DFT results

Formula; Functional; Al–C bond length in the adsorbate [Å]; d_max(Al-Cl) within the adsorbate [Å]
Al(EtCp)Cl2 adsorbed on Al/Co-terminated CoAl(110); rev-vdW-DF2; 2.16; 2.30